Cs2AuH5 (I4mm)
functional: PBEsol+D3
formation energy: -0.17 eV/atom

BaCuSn (Imm2)
functional: DFT (PBEsol)
formation energy: -0.38 eV/atom

ordered Hg0.75Zn0.25S (I-42m)
functional: GAM
formation energy: -0.13 eV/atom

Ca2ZnAuN (P4/mmm)
functional: BLYP
formation energy: -0.79 eV/atom

Cu2ZnSiS3Te (Cm)
functional: PET-OMat-S (machine-learned potential)
formation energy: -0.43 eV/atom

HgP2 (Pna21)
functional: PET-OMat-S (machine-learned potential)
formation energy: 0.05 eV/atom

WInO4 (P21/c)
functional: DFT (PBEsol)
formation energy: -1.87 eV/atom

ordered Mg0.25Cd0.75Se0.25S0.25Te0.5 (Pm)
functional: r2SCAN meta-GGA
formation energy: -0.81 eV/atom

ordered FeNi2Mg0.5Hg0.5N (I4/mmm)
functional: DFT (PBEsol)
formation energy: -0.14 eV/atom

RhClIBr (C2)
functional: rVV10
formation energy: -0.73 eV/atom

Li4Sr3SnGeN6 (Cm)
functional: optB88-vdW
formation energy: -0.68 eV/atom

Zr4PdHg (P4/mmm)
functional: BEEF-vdW
formation energy: -0.26 eV/atom